First-principles data

Crystal & Space group & Method & Result & measured \\
\hline
AgNO3 & P2_1/m & r2SCAN meta-GGA & mass per unit volume 4.38 g/cm³; formation energy with respect to competing phases 12 meV/atom; E_coh 3.52 eV/atom & AgNO3 (Pbca): density 4.352 g/cm³ (given as specific gravity) \\
HgScBr3 & P-3 & r²SCAN+rVV10 & mass per unit volume 5.33 g/cm³; formation energy with respect to competing phases 43 meV/atom; E_coh 3.40 eV/atom & - \\
CsLuO2 & R-3m & r²SCAN+rVV10 & mass per unit volume 8.10 g/cm³; formation energy with respect to competing phases -13 meV/atom; E_coh 5.71 eV/atom & CsLuO2 (phase not stated): density 7.8 g/cm³ \\
Fe5Al & C2/m & r2SCAN meta-GGA & mass per unit volume 7.10 g/cm³; formation energy with respect to competing phases -9 meV/atom; E_coh 4.62 eV/atom; DOS at the Fermi level 0.49 per eV per atom & - \\
MoO2(OH)2·H2O & C2 & r²SCAN+D4 & mass per unit volume 2.85 g/cm³; formation energy with respect to competing phases 30 meV/atom & MoO3(H2O)2 (P21/c): density 3.12 g/cm³ \\
CaBiSc3Te4 & P2/m & r2SCAN meta-GGA & mass per unit volume 5.36 g/cm³; formation energy with respect to competing phases 13 meV/atom; E_coh 4.24 eV/atom; DOS at the Fermi level 0.05 per eV per atom & - \\
VO & Cm & r²SCAN+U & mass per unit volume 5.53 g/cm³; formation energy with respect to competing phases 54 meV/atom & VO (Fm-3m): density 5.758 g/cm³ \\
EuNb2VN4 & P-3m1 & r2SCAN meta-GGA & mass per unit volume 8.22 g/cm³; formation energy with respect to competing phases 119 meV/atom; E_coh 6.12 eV/atom; DOS at the Fermi level 0.48 per eV per atom & - \\